Compound, Symmetry, Functional, Theoretical E_gap [eV]
Y2PtSb, #38, r²SCAN+rVV10, 0.00
CsTlIrF6, #149, HSE06, 1.95
scheelite-type AgTcO4, I41/a, GW (G₀W₀@r²SCAN), 3.04
Eu(IO3)2, #15, r2SCAN, 0.00
Cs3V2Cl9, #194, r²SCAN+U+rVV10, 1.41
Al2Te4O11, #14, HSE06, 4.01
In2CrZr2S6, #12, HSE06, 0.83
Ca3GaN3, #14, HSE06, 3.36